Calculated properties

According to r2SCAN+U+rVV10, saltonseaite (K3NaMnCl6) has a specific isochoric heat capacity c_v at T = 298 K of 0.645 J/g·K.

At the r2SCAN level, B1 CaO shows a specific isochoric heat capacity c_v at T = 298 K of 0.746 J/g·K.